First-principles data

r2SCAN+rVV10 run on wurtzite-structure GaN with 41.7% of its cation sites occupied by Sc, film orientation (0001), +2% biaxial strain, Ga28Sc20N48 simulation cell, one quasi-random structure finished: effective coordination number around Ga = 4.0, mean bond length around Ga = 1.977 angstrom, effective coordination number around Sc = 4.0, mean bond length around Sc = 2.095 angstrom, effective coordination number around N = 3.9, mean bond length around N = 2.018 angstrom
r2SCAN with a full core hole run on a-In–Ga–Zn–O with cation ratio In:Ga:Zn = 1:2:1, O atom (neighbours Ga at 2.00 Å (which has 5 O), Zn at 2.09 Å (4 O), Ga at 2.10 Å (5 O), In at 2.10 Å (5 O)), melt-quench model no. 1, without defects, 1 eV smearing, energy calibration from the experimental ZnO peak position (remark: not checked against measurements; a learned potential made the glass) finished: oxygen K-edge photoabsorption cross section at peak 1 of 3 = 1.10 Mb, cross section at the 2nd of 3 maxima in the O K-edge NEXAFS = 0.59 Mb, oxygen K-edge X-ray absorption cross section at peak 3 of 3 = 0.95 Mb
harmonic transition-state theory on optB88-vdW//rev-vdW-DF2 run on reaction step from Al(CH3)2* and MoF5* to Al(CH3)2F* and MoF4* on the Mo(110) facet (remark: the same calculation in rev-vdW-DF2 missed its lab check on barriers; a pose with a barely broken bond is lower; only an estimate, as no saddle converged) finished: log10 of the reverse rate constant in s⁻¹ at 300 °C, per site at unit coverages = 4.0
PBE0-D3(BJ)//ωB97X-D3(BJ) run on gaseous AsO2⁺, singlet, cation of: arsenic dioxide finished: relative electronic energy of the triplet (singlet = 0) = 0.37 eV
transition-state theory on optB88-vdW//r2SCAN+rVV10 run on clean ruthenium (0001) surface, reaction Hf(NMe2)4 → Hf(NMe2)3* + NMe2* (Hf(NMe2)4 = tetrakis(dimethylamido)hafnium) at a full inhibitor layer of benzotriazole (bound by benzotriazole → C6H5N3*; 1.9 per nm²), 1.57 nm² surface unit cell, gas-phase pressure of 10 Pa (remark: not checked against measurements; an unconfirmed saddle; with estimated vibrations) finished: log10 of the rate constant from the adsorbed state in s⁻¹ at 250 °C = 7.6
harmonic transition-state theory on r2SCAN+rVV10//rev-vdW-DF2 run on the reaction SiHCH3* → CH3* + SiH* on Si-terminated tetragonal WSi2(112) (remark: the same calculation in rev-vdW-DF2 missed its lab check on barriers; the surface itself rearranges) finished: log10(k_1/s⁻¹), forward step, T = 200 °C = 1.9, log10(k_1/s⁻¹), forward step, T = 300 °C = 3.7, log10(k_1/s⁻¹), forward step, T = 400 °C = 5.0, log10 of the reverse rate constant in s⁻¹ at 300 °C, per site at unit coverages = 1.0
LDA run on Sn-alloyed CaTiO3 perovskite with 7 Sn on the Ti sublattice per 8 formula units, 1 SQS cell, unstressed, sp. gr. P-1, a_pc ≤ b_pc ≤ c_pc, monodomain, 0 K, const. strain (remark: the same calculation in r2SCAN+rVV10 missed its lab check; r2SCAN+rVV10 overestimates undoped CaTiO3's permittivity) finished: mean zero-frequency dielectric permittivity ε(0) = 20.7, static relative permittivity along the a axis = 26.5, static dielectric constant along b = 17.8, c-axis static dielectric constant = 17.8
transition-state theory on rev-vdW-DF2//r2SCAN+rVV10 run on wurtzite CoO(0001) with 5.7 bridging OH per nm² (a model of native cobalt oxide), tricarbonyl(trimethylenemethane)ruthenium adsorbed on a full inhibitor layer of acetylacetone (enol) (bound by Hacac + OH* → C5H7O2* + H2O; 2.8 per nm²), 1.40 nm² surface unit cell, gas-phase pressure of 10 Pa (remark: not checked against measurements; this method nearly closes the oxide's gap; with estimated vibrations) finished: log10 of the equilibrium fractional coverage of the molecular (non-dissociated) precursor state at 250 °C, ignoring its reactions = -9.5
ωB97M-V//ωB97X-D3(BJ) run on gaseous CH3CCCH2 (remark: not checked against measurements) finished: adiabatic electron affinity = 0.65 eV
r2SCAN+rVV10 run on α-PbO2-structured TiO2 with 4 Si replacing Ti for every 8 formula units, one special quasirandom structure, stress-free, space group P1 (remark: not checked against measurements; the α-PbO2-type cell's phonons weren't tested) finished: mean bond distance around Ti = 1.934 angstrom, effective number of nearest neighbors around Ti = 5.7, mean bond distance around Si = 1.795 angstrom, effective number of nearest neighbors around Si = 5.9
r2SCAN+rVV10 run on otherwise hydrogen-covered silicon (001)-(2×1) surface, reaction SbCl3(g) → SbCl2* + Cl* (dissociative adsorption) at the two atoms of one dimer (bare Si and bare Si), surface supercell of 2.36 nm² (remark: not checked against measurements) finished: adsorption energy prior to reaction, negative for binding = -0.54 eV, reaction energy with the separated reactants as the zero of energy, to the product = -2.93 eV
optB88-vdW//rev-vdW-DF2 run on surface reaction CCCCC_ads → CCC_ads + C2_ads on RuAl(100), Al termination (remark: the same calculation in rev-vdW-DF2 missed its lab check) finished: barrier height from the adsorbed reactant to the transition state = 1.60 eV
LC-ωPBE-D3(BJ)/SMD//B3LYP-D4 run on aqueous-phase reaction between HCl and Ge(OH)3(NHGe(OH)3) producing Ge(OH)3(NH2) and GeCl(OH)3, non-ionized species at 1 mol·L⁻¹ in pure water, solvent not modeled explicitly (remark: checked against only a few measurements) finished: ΔG at 25 °C = -44.3 kJ mol⁻¹
ωB97M-V//ωB97X-D3(BJ) run on dissociation of BFI2⁻ into BI2⁻ and F in the gas phase (remark: not checked against measurements) finished: 0 K dissociation energy = 5.85 eV
r2SCAN with HSE06 band edges run on zinc-blende GaAs (F-43m), Li on Ga's site (remark: a further charge may be stable) finished: highest thermodynamically stable charge state = 0.00 e, lowest stable charge state q = -2 e
LAK on r2SCAN geometries run on amorphous In-Ga-Zn oxide (In:Ga:Zn = 2:3:1), Ga atom (bonded to 4 O; 3.60 Å from the defect) at an O vacancy holding two H (charge 0; as two H on metals; the missing O was bonded to 2 In, 1 Ga and 1 Zn; nearest metals In at 1.8 Å, Ga at 2.1 Å, Zn at 2.4 Å, In at 2.4 Å and In at 3.4 Å) (remark: such values missed their lab check; a learned potential made the glass) finished: ⁷¹Ga C_Q = -8.2 MHz
harmonic transition-state theory on r2SCAN+rVV10//rev-vdW-DF2 run on bond scission of adsorbed CH3C(O)CHCHCHCH that gives CH3C(O)CHCCHCH* and H* on iridium (111) (remark: the same calculation in rev-vdW-DF2 missed its lab check on barriers) finished: log10(k_1/s⁻¹), forward step, T = 200 °C = 10.8, log10(k_1/s⁻¹), forward step, T = 300 °C = 11.3, log10(k_1/s⁻¹), forward step, T = 400 °C = 11.6, log10 of the reverse rate constant in s⁻¹ at 300 °C, per site at unit coverages = 6.3
PBEsol on r2SCAN+rVV10 geometries run on superlattice of alternating rutile TiO2 and SnO2 layers in the (001) orientation, 1 and 1 cation planes in turn, stress-free, space group Cmm2, the ideal rutile cell's axes a ≤ b (remark: not checked against measurements) finished: mean Z*_aa(Sn) = 5.03 e, mean Born charge of tin in the b direction = 5.03 e, mean cc component of the Born effective charge tensor of Sn = 4.39 e, mean Z*_aa(Ti) = 4.97 e, mean Born charge of titanium in the b direction = 4.97 e, mean cc component of the Born effective charge tensor of Ti = 7.05 e
r2SCAN run on single Ni adatom per surface supercell on the Al-terminated (100) face of CsCl-structured NiAl, slab supercell with a 131 Å² surface area per side finished: average Al-Ni bonding distance, added atoms to substrate atoms = 2.34 angstrom, mean distance between added Ni atoms and their bonded Ni neighbors in the substrate = 2.84 angstrom
RPBE//rev-vdW-DF2 run on Al(CH3)3 adsorbed on the Ni(111) surface (remark: the same calculation in rev-vdW-DF2 missed its lab check; some starts fell apart, so it may be short-lived) finished: adsorption energy, with more negative values meaning stronger binding = -0.16 eV, formation energy relative to Al(s), CH4(g) and H2(g) = 1.95 eV
r2SCAN+rVV10//rev-vdW-DF2 run on an adlayer of atomic Ru on Ru/Si-terminated CsCl-type RuSi(110), 0.97 nm² cell (remark: not checked against measurements; lies above a mixture of thinner and denser layers in rev-vdW-DF2) finished: adlayer formation energy per adsorbate at 6.2/nm², with bulk Ru as the reference state = 1.39 eV
RPBE//rev-vdW-DF2 run on cyclo-CH2CH2CH2CH2CH2CH adsorption structure on Rh(111) (remark: the same calculation in rev-vdW-DF2 missed its lab check) finished: formation energy w.r.t. CH4(g) + H2(g) = 5.90 eV
PBEsol (partly with r2SCAN force constants) + T-matrix and Boltzmann transport run on rhombohedral ZnInGaO4 (No. 160), substitutional Ge impurity at the Zn site, ordered host, defect charge +2, carrier scattering of phonons omitted, direction-averaged (remark: the same calculation in r2SCAN missed its lab check on dopants that give free carriers; the defect's scattering is probably a little low; the real, disordered material conducts heat much less well) finished: defect concentration at which κ_latt(300 K) is 10% below its defect-free value = 6.5e+19 per cm³
HSE06 run on wurtzite InN (P63mc), interstitial As finished: nearest-neighbour As–N distance, charge state +3 = 1.88 angstrom
PBE0-D3(BJ)//ωB97X-D3(BJ) run on gas-phase EI fragmentation pathway Mo(C6H6)(CO)2 + e⁻ → [Mo(CO)2]⁺ + C6H6 + 2e⁻ (remark: not checked against measurements) finished: thermochemical reaction threshold ΔE(0 K) = 9.97 eV
RPBE on rescaled r2SCAN geometries run on hexagonal MoP (No. 187), freestanding 1.11 nm (0001) film, 7 atomic planes, both outermost planes P, [1-100] transport at 300 K (remark: not checked against measurements; very sensitive to the Fermi level) finished: Sharvin conductance per width G_Sh/W at a Fermi-level offset of -0.2 eV = 7.98 G₀/nm, Sharvin conductance per width G_Sh/W at a Fermi-level offset of -0.1 eV = 4.81 G₀/nm, Sharvin conductance per width G_Sh/W at a Fermi-level offset of +0.1 eV = 6.32 G₀/nm, Sharvin conductance per width G_Sh/W at a Fermi-level offset of +0.2 eV = 8.68 G₀/nm
r2SCAN ΔSCF on r2SCAN+rVV10 geometries run on (111)-oriented CoSi2 with a bare surface ending in the atomic planes Si, Co, Si, O atom (bonded to 2 Si and Co of the surface) of reacted O3 (split into 2 × O (on Si) and O (on Co and Si)), adsorbed at an areal density of 0.91/nm² (remark: its lab check passed, but had no case like this; other products may be lower) finished: oxygen 1s electron binding energy below the Fermi level after calibration against a single experimental peak = 531.35 eV
transition-state theory on rev-vdW-DF2 with r2SCAN+rVV10's prefactor run on single Fe adatom on a MoS2 monolayer (remark: the same calculation in r2SCAN+rVV10 missed its lab check on barriers) finished: jump rate per path along the easiest diffusion direction at 25 °C = 0.66 s⁻¹, jump rate per path along the easiest diffusion direction at 100 °C = 270 s⁻¹, jump rate per path along the easiest diffusion direction at 250 °C = 260000 s⁻¹, jump rate per path along the easiest diffusion direction at 400 °C = 1.2e+07 s⁻¹
r2SCAN run on alpha-Al2O3, substitutional C impurity at the Al site adjacent to a substitutional C impurity at the O site, charge state -3 finished: q_Bader(Al) for one atom 2.8 Å from the defect center = 2.50 e, mean Bader charge per atom for 2 O atoms lying 2.9 Å from the defect center = -1.67 e, q_Bader(Al) for one atom 3.0 Å from the defect center = 2.51 e, q_Bader(O) for one atom 3.2 Å from the defect center = -1.64 e, q_Bader(Al) for one atom 3.3 Å from the defect center = 2.51 e, q_Bader(O) for one atom 3.4 Å from the defect center = -1.67 e
B2GP-PLYP-D3(BJ)//ωB97X-D3(BJ) run on the gas-phase ion-pair formation e⁻ + Ta(NEt)F3 → TaF3⁻ + NEt⁺ (rearranged) + e⁻ (remark: not checked against measurements) finished: thermochemical reaction threshold ΔE(0 K) = 12.20 eV
PBEsol run on In,Ta-codoped polar orthorhombic ZrO2 (Pca2₁) with 3.12% In and 3.12% Ta on the cation sites, zero pressure, one Zr30InTaO64 SQS (remark: not checked against measurements) finished: lattice parameter a = 5.257 angstrom, lattice parameter b = 5.048 angstrom, c lattice parameter = 5.070 angstrom
r2SCAN+rVV10 run on a regular Al-O bond near the interface of amorphous HfO2 on amorphous Al2O3, 0.3 Å into the amorphous Al2O3 from interface 2, total charge 0, reaction: among the atoms of Al-O + H2, a step that breaks H-H and forms Hf-H, Hf-H and O-H (remark: one path at one site in one model; a more direct path may be much lower; not checked against measurements) finished: apparent activation energy relative to the separated neutral site and gas-phase H2 = 1.88 eV